{"compound": "a regular N atom (as a self-trapping site) near the interface of SiO2 on Si3N4", "system": "3.1 Å into the amorphous Si3N4 from interface 1, at a site bonded to 3 Si", "method": "DFT-HSE06", "remark": "one site in one model", "net spin moment (charge state 0) [μB]": 0.00}
{"compound": "β-Si3N4(0001) with 6.0 NH2 and 6.0 NH per nm²", "system": "N atom (in a molecule with no bond to the surface; bonded to 2 C and Mo; accepting an H bond from N; one of 2 alike) of intact adsorbed Mo(NtBu)2(NMe2)2, coverage 0.67 per nm²", "method": "HSE06 ΔSCF on r2SCAN+rVV10 geometries", "remark": "its lab check passed, but had no case like this", "core-level N 1s binding energy (from the vacuum level of the adsorbate-free surface, calibrated to one measured line) [eV]": 402.56, "core-level N 1s binding-energy shift (relative to the substrate's own line) [eV]": 2.12}
{"compound": "an O vacancy with added F near the interface of amorphous HfO2 on amorphous SiO2", "system": "2.0 Å into the amorphous HfO2 from interface 1", "method": "DFT-HSE06", "remark": "one site in one model; the defect moves or rebonds away from this site; a lower structure may be missing; not checked against measurements", "binding energy (positive if bound) relative to a free F atom (Fermi level at the VBM of amorphous HfO2) [eV]": 2.68, "binding energy (positive if bound) relative to a free F atom (Fermi level at mid-gap of amorphous HfO2) [eV]": 5.46}
{"compound": "outward migration of oxygen at the Ru(10-15) stepped surface", "system": "least strongly bound atom of the O adlayer (4.9 nm⁻², 5 per cell), from its lowest-energy site within 2.15 Å below the surface to its lowest-energy adsorption site, other adatoms remaining on the surface", "method": "rev-vdW-DF2", "remark": "not checked against measurements", "overall barrier (without zero-point energy) [eV]": 0.08, "zero-point correction to the barrier [eV]": -0.02, "rate prefactor (300 °C) [s⁻¹]": 6.5e+12}
{"compound": "the aqueous conversion of [CdBr(H2O)5]⁺ (distorted octahedral, singlet) to [CdBr(H2O)3]⁺ (tetrahedral, singlet)", "system": "balanced by liquid water", "method": "PBE0-D3(BJ)/SMD//B3LYP-D4 with no outer waters", "remark": "not checked against measurements", "standard Gibbs energy change at 25 °C [kJ/mol]": 7.4}
{"compound": "hydroxylated monoclinic HfO2(-111), with 2.3 terminal OH and 2.3 bridging OH per nm²", "system": "band of the antisymmetric deformation of CH3 bonded to C (4 modes per cell) at the reacting site after the step O-H* + AlEt3 → O-AlEt2* + C2H6, 1.3 nm² cell", "method": "r2SCAN+rVV10", "remark": "such values missed their lab check in r2SCAN+rVV10; the product may have lower forms", "harmonic wavenumber (intensity-weighted mean) [cm-1]": 1483, "harmonic wavenumber with D in place of H [cm-1]": 1070}
{"compound": "hexagonal La2O3", "space_group": "P-3m1", "system": "interstitial Pt, with the pure elements as reservoirs", "method": "rev-vdW-DF2 with HSE06 band edges", "remark": "a lower state may be missing; not checked against measurements", "formation energy with Fermi level in mid gap [eV]": 3.88, "most stable charge with Fermi level in mid gap [e]": 0.00}
{"compound": "α-quartz SiO2", "space_group": "P3221", "system": "Ga on Si's site next to P on Si's site, charge +1, spin 1/2, about C1 symmetry, nucleus: P with 4 O at 1.50 to 1.54 Å, part of the defect, 4.32 Å from the atom with the most spin", "method": "PBEsol on HSE06 geometries", "remark": "HSE06, which gave the structure, may spread the hole too far", "net spin on the atom (in its Voronoi cell) [electrons]": 0.000}
{"compound": "amorphous In-Ga-Zn oxide (In:Ga:Zn = 5:1:6)", "system": "O atom (bonded to 1 In and 2 Zn; 2.08 Å from the defect) at an O vacancy (charge +2; the missing O was bonded to 1 In and 3 Zn; nearest metals Zn at 2.2 Å, In at 2.3 Å, Zn at 2.3 Å, Zn at 2.9 Å and Zn at 3.7 Å)", "method": "DFT-r2SCAN", "remark": "not checked against measurements; a learned potential made the glass; includes a lasting rearrangement of the glass; without the cell's charged background, about 0.2 eV higher per unit of positive charge; with the core hole its sign may differ", "initial-state O 1s binding-energy shift (relative to its element's mean in the defect-free film) [eV]": 0.03, "initial-state O 1s binding-energy shift (relative to the same atom without the defect) [eV]": 0.44}
{"compound": "Ru2Al3", "space_group": "I4/mmm", "system": "Br at a vacancy trap on the Ru sublattice", "method": "RPBE on rescaled r2SCAN geometries", "remark": "not checked against measurements; the small cell strains the interstitial, raising its energy", "log10 of the vacancies per host atom needed to trap half of the Br (100 °C)": -55.7, "log10 of the vacancies per host atom needed to trap half of the Br (400 °C)": -31.1, "log10 of the vacancies per host atom needed to trap half of the Br (800 °C)": -19.8}
{"compound": "Ge(001)-(2×1)-H surface", "system": "reaction SiCl4(g) + H* → SiCl3* + HCl(g) (exchange with a surface group; the two bonds swap partners) at a surface Sn atom next to Ge, 2.56 nm² supercell", "method": "r2SCAN+rVV10", "length of the new Si-Sn bond in the product [Å]": 2.57}
{"compound": "Cl transfer to the surface (MoO2Cl2* → MoO2Cl* + Cl*) on the Si-terminated (112) slab of tetragonal MoSi2 with a preadsorbed H layer of 7.3 atoms nm⁻²", "system": "supercell area of 1.24 nm²", "method": "harmonic transition-state theory on rev-vdW-DF2", "remark": "this method missed its lab check on clean surfaces' barriers; the surface itself rearranges; the layer rearranges into a higher form than its reference, and a lower one may exist; an adsorbed state may be short-lived; it may split as it lands; may be too fast, as any rise to the separated fragments isn't counted", "log10 of the forward rate constant in s⁻¹ (200 °C)": 10.4, "log10 of the forward rate constant in s⁻¹ (300 °C)": 10.8, "log10 of the forward rate constant in s⁻¹ (400 °C)": 11.1}
{"compound": "a Ge vacancy near the interface of SiO2 on Si0.75Ge0.25(110) strained to Si", "system": "2.6 Å into the Si0.75Ge0.25 from interface 2, at a site bonded to 4 Si", "method": "DFT-HSE06", "remark": "one site in one model; one charge is only metastable; this method missed its lab check", "vertical level above valence band of Si0.75Ge0.25 (charge -1 to -2) [eV]": 1.10, "relaxation energy after the vertical transition (charge -1 to -2) [eV]": 0.18, "vertical level above valence band of Si0.75Ge0.25 (charge -2 to -1) [eV]": 0.74, "relaxation energy after the vertical transition (charge -2 to -1) [eV]": 0.18, "mass-weighted displacement ΔQ between the charge states (-1/-2) [amu^½ Å]": 2.6}
{"compound": "(010) β-Ga2O3 hydroxylated to 5.8 bridging and 5.8 terminal OH/nm²", "system": "O atom (in C2H6GaO; bonded to H and Ga, and to Ga of the surface; accepting an H bond from O) of the adsorbed product of the step O-GaEt2* + H2O → O-GaEt(OH)* + C2H6 (earlier: GaEt3 binds at O-H and loses Et as C2H6), adsorption density 0.73 nm⁻²", "method": "PBEsol ΔSCF on r2SCAN+rVV10 geometries", "remark": "its lab check passed, but had no case like this; the product may have lower forms", "core-level O 1s binding energy (from the vacuum level of the adsorbate-free surface, calibrated to one measured line) [eV]": 537.21, "core-level O 1s binding-energy shift (relative to the substrate's own line) [eV]": 1.44}
{"compound": "an extra Li atom in amorphous Mo2C", "system": "relaxed from the largest voids, mean over sites", "method": "PBEsol on r2SCAN geometries", "remark": "the same calculation in r2SCAN missed its lab check; a learned potential made the glass; single hops understate the barrier to diffusion", "barrier of the easiest single hop [eV]": 1.36, "solution energy at the easiest hop's saddle (against bulk Li) [eV]": 1.88}
{"compound": "anatase TiO2", "system": "nitrogen-nitrogen pair (N(O)–N(O)), charge +1, spin 1/2, about Cs symmetry, nucleus: Ti with 5 O at 1.93 to 2.01 Å and 1 N at 2.05 Å, 2.05 Å from the atom with the most spin", "method": "DD-PBE0 on HSE06 geometries", "remark": "this charge is never the stable one", "net spin on the atom (in its Voronoi cell) [electrons]": 0.150}